Calculated properties

formula, symmetry, case, method, remark, formation energy [eV per atom]
Sn8CdMgTe10, "P4/m, tetragonal", -, DFT-PBEsol, -, -0.3
TaBSe, "R-3m, rhombohedral", "two-dimensional crystal, number of layers: 1", DFT (LDA), doubtful: it includes the strain energy of another functional's geometry, -0.8
Pd3In2Sb, Cmcm, -, DFT (LDA), doubtful: it includes the strain energy of another functional's geometry, -0.4
GaNi2Ge2, "Pmmn, orthorhombic", -, DFT (r2SCAN), -, -0.2